Simulation summary

non-crystalline InGaZnO4 formed by cooling at 270 kelvin per picosecond, In atom (bonded to 6 O; 3.54 Å from the defect) at interstitial H (charge -1; as a hydroxyl; nearest metals Zn at 2.6 Å, In at 2.7 Å, In at 2.7 Å, In at 2.7 Å and In at 2.9 Å)
functional: DFT-r2SCAN
remark: such values missed their lab check, which had only other elements; a learned potential made the glass; it may ionize in a larger cell; metals trap two of the electrons, and in HSE06 such forms are almost never as stable as charge +1
QCC C_Q for In-115: -97 MHz
EFG tensor asymmetry: 0.34